At the ωB97M-V/SMD//B3LYP-D4 with 12 explicit outer waters plus a DLPNO-CCSD(T) correction found without them level, [MoO4]²⁻(aq) + C2H4O2(aq) ⇌ [MoO3(C2H3O2)(OH)]²⁻(aq) (ligand, in any protonation state: acetate) (remark: not checked against measurements, and ωB97M-V/SMD's mean absolute error on binding constants is 1.8 log units; a species often fell apart among outer waters) shows a log10 of the equilibrium constant at 25 °C of -1.3.